Simulation summary

Formula & Space group & System & Method & Remark & Result \\
\hline
BaHfN2 & I-42d & - & LDA & - & energy of formation -1.61 eV/atom \\
Rb2NbSeBr3Cl2 & Fmm2 & - & r2SCAN+D3(BJ)-ATM & - & mean electronic relative permittivity 3.772; long-wavelength refractive index (mean over directions) 1.942 \\
TaVGa intermetallic & Imma & +0.5% biaxial strain in the (100) plane & MACE-MPA-0 (machine-learned potential) & - & volume 15.4 Å³/atom \\
GaBAs2 & R3m & - & AM05 & - & volume 18.0 Å³/atom \\
Au2BaGeTe4 & I222 & - & PET-MAD-S 1.6 (machine-learned potential) & doubtful: it relaxed to a cell whose proportions differ from the given one's by over 8%; without LO-TO splitting & top optical phonon 220 cm-1 \\
LaYPd2 intermetallic & Pm & - & HISS & - & density of states within about 0.4 eV of the Fermi level 0.521 states/eV per atom \\
Nb2GaC MAX phase & P63/mmc & - & PBEsol & - & resistivity from phonons at 300 K (in the basal plane) 16.71 μΩ cm; resistivity from phonons at 300 K (along c) 41.22 μΩ cm; electron-phonon coupling constant λ 0.383; electrons' mean free path at 300 K 6.628 nm \\
Ga4TeS3 & P3m1 & -1.5% biaxial strain in the (0001) plane & rVV10 & - & calculated band gap 0.00 eV \\
Ca2Mg3Cu & R-3m & - & OFR2 & - & density of states within about 0.2 eV of the Fermi level 0.675 states/eV per atom \\
calcium iron arsenide (CaFe2As2) & P-3m1 & - & PBEsol & not the ground state & energy of formation -0.44 eV/atom \\
lithium rhodium selenide (LiRhSe2) & R3m & - & HSE06 & - & density 5.682 g/cm³; mean distance to the nearest neighbour 2.500 Å; lattice constant a 3.718 Å; lattice constant c 19.61 Å; mean distance from the Li site to its 5 nearest neighbours 2.616 Å \\
K2H6SiO6 & R-3 & - & mBJ & - & mean electron mass 0.53 m_e \\
Be4Se3O & P-43m & on the lattice of Be4S3O & AM05 & - & static permittivity 8.6 \\
HgPb3S2Te2 & P3m1 & - & LDA & - & lowest optical phonon at the zone centre (negative if imaginary) 17.09 cm⁻¹ \\
CdHg2In3Sb3O3 & Cm & - & PBEsol & - & shear modulus (Hill average) 9.29 GPa; Young's modulus (Hill average) 24.73 GPa; Poisson's ratio (Hill average) 0.331; longitudinal speed of sound in a polycrystal 2.501 km/s; transverse speed of sound in a polycrystal 1.258 km/s \\
SiO2 & C2 & - & HSE06 & - & lowest optical phonon at the zone centre (negative if imaginary) 32.34 cm⁻¹ \\